crystal, method, remark, GB energy [J m⁻²]
bcc Mo Σ3[1-10](774)/(558) ATGB, RPBE, the same calculation in r2SCAN missed its lab check, 1.773